With TASK, we obtain for an O vacancy near the interface of amorphous La2O3 on amorphous HfO2 (5.2 Å into the amorphous HfO2 from interface 2, at a site bonded to 3 Hf) (remark: one site in one model; a metastable level in HSE06; includes a wider rearrangement of the stack; not converged with the cell's size; a lower structure may be missing; the same calculation in HSE06 missed its lab check) a transition level above valence band of amorphous La2O3 (+2/+1) of 3.62 eV.

Calculations on an ordered monolayer of the carboxylic acid C9H18O2 (R-COOH → RCOO* + ½ H2, R = octyl) on adsorbate-free Ni(111) surface (grafting density 4.81 molecules/nm², 1 per simulation cell) with rev-vdW-DF2 (remark: this kind of calculation missed its lab check; such tilts were far too large) yield a tilt of the tails from the surface normal of 31 degrees.